VAs<sub>4</sub> in C2/c
functional: HSE
atomic volume: 18.9 Å³ per atom

CaAl<sub>3</sub>Au<sub>4</sub> in P4/mmm
functional: HSE
remark: without LO-TO splitting
top zone-centre optical mode: 263 1/cm

IrTeI in P3m1
functional: DFT-LDA
remark: doubtful: it includes the strain energy of another functional's geometry
ΔH<sub>f</sub>: -0.26 eV/atom

CaZr<sub>2</sub>TeO<sub>8</sub> in Cmmm, -1.5% biaxial strain parallel to (001)
functional: HSE06+BSE
lowest direct exciton binding energy: 0.744 eV
n at 589 nm including e–h interaction: 2.047

WIr7 in Fm-3m
functional: SevenNet-0 (machine-learned potential)
bulk elastic modulus: 324 GPa

WMoIrCo in Pmmm
functional: r2SCAN+rVV10
ΔH<sub>f</sub>: -0.06 eV/atom

Ni<sub>5</sub>GaAs in P4/mmm
functional: DFT-LDA
mean density of states in a window of roughly ±0.2 eV centred on E<sub>F</sub>: 0.221 states/eV per atom

cubic double perovskite Sr<sub>2</sub>MnTeO<sub>6</sub>
functional: BEEF-vdW
remark: not the ground state
magnetization M: 0.50 μ_B/atom

Fe2PtPd in P4/mmm, +2.4% biaxial strain in the (001) plane, other dimensions held
functional: HSE
remark: without LO-TO splitting
top zone-centre optical mode: 210 1/cm

Ag<sub>3</sub>Au<sub>3</sub>H<sub>4</sub>F<sub>2</sub> in Cm
functional: HISS
calculated minimum direct band gap: 1.846 eV

Al<sub>3</sub>AsSb<sub>2</sub> in Imm2
functional: PET-OMat-S (machine-learned potential)
remark: without LO-TO splitting
top zone-centre optical mode: 334 1/cm

Cs<sub>3</sub>RbAu<sub>2</sub>P<sub>2</sub> in Pm
functional: GGA-PBEsol
frequency of the lowest Γ-point optical mode (negative values denote imaginary frequencies): 32.82 1/cm

Ga<sub>5</sub>AlP<sub>4</sub>As<sub>2</sub> in P3m1
functional: MS-PBEl
ΔH<sub>f</sub>: -0.26 eV/atom

PdSi in P4/nmm
functional: HSEsol+SOC
remark: without LO-TO splitting
top zone-centre optical mode: 371 1/cm

Zn<sub>2</sub>Cd<sub>2</sub>Se<sub>3</sub>Te in Pm
functional: evGW@r2SCAN
calculated energy gap: 1.44 eV

AgLiIn<sub>2</sub>Se<sub>4</sub> in I-4
functional: GGA-PBEsol
atomic volume: 26.5 Å³ per atom